First-principles data

- V4SiSe4S4 (110) surface [F-43m], terminated by half a layer of Se2S2 over V, V2SiSe2S2, V and Se2S2, from the bulk band edges: r2SCAN VBM depth below vacuum 5.3 eV
- Ba2H3I (10-10) surface [P-3m1], terminated by half a layer of HI over BaH, from the bulk band edges: HSE06 VBM depth below vacuum 4.9 eV
- AgMg2InSe4 (110) surface [I-42m], terminated by Mg2Se2 over AgInSe2, from the bulk band edges: r2SCAN+rVV10 VBM depth below vacuum 6.1 eV
- olivine-type MgAl2S4 (010) surface, terminated by half a layer of AlS2 over MgAlS2, from the bulk band edges: r2SCAN VBM depth below vacuum 7.3 eV
- NiSeO3 (001) surface [Pnma], terminated by O over 2 O, from the bulk band edges: r2SCAN+U VBM depth below vacuum 6.6 eV
- rhombohedral AgBiSe2 [R-3m], (10-11) surface, ending in half a plane of Ag over Se, from the bulk band edges: HSE06 VBM depth below vacuum 5.3 eV
- CsLa(SO4)2 [P21/c], (10-1) surface, ending in Cs (out of CsLaO) over O, O, O, S, LaO (out of CsLaO) and 2 O, from the bulk band edges: r2SCAN VBM depth below vacuum 6.5 eV
- TlZnPO4 (100) surface [P2_1], terminated by Tl over O, from the bulk band edges: r2SCAN VBM depth below vacuum 6.4 eV